Calculated properties

| formula | space group | theory | result |
|---|---|---|---|
| Ba₂Au₇Ga | P4̄m2, No. 115 | r2SCAN | principal component of the electric field gradient at the barium site -2.14 ×10²¹ V/m²; η of the EFG at Ba 0.51; Ba NQCC (absolute value) 12.2 MHz; highest-frequency Ba NQR line 6.37 MHz; principal component of the electric field gradient at the gallium site -2.84 ×10²¹ V/m²; η of the EFG at Ga 0.00 |
| GeNb₄Se₈ | P6₃/mmc, No. 194 | r2SCAN | principal component of the electric field gradient at the germanium site 0.86 ×10²¹ V/m²; η of the EFG at Ge 0.00; Ge NQCC (absolute value) 4.05 MHz; highest-frequency Ge NQR line 0.675 MHz |